Simulation summary

[MACE-MPA-0 (machine-learned potential)] Cd2PtO4 (cadmium platinum oxide) (space group Pbam, No. 55): formation energy = -1.0 eV/atom
[revTPSS] Ga2TeSSe (space group Cc) (remark: doubtful: it includes the strain energy of another functional's geometry): formation energy = -0.5 eV/atom
[PET-OMat-S (machine-learned potential)] Al1 As3 B3 Sb1 (space group Cm, No. 8): formation energy = 0.2 eV/atom
[HSE06] stannite-type Ag2ZnSnS4: formation energy = -0.5 eV/atom